First-principles data

Formula; Case; Theory; Remark; Electron energy at which the ionization cross section peaks [eV]
gaseous TeO2F; name: fluorodioxotellurium; binary-encounter-Bethe (BEB) theory on G0W0 levels//ωB97X-D3(BJ); not checked against measurements; 92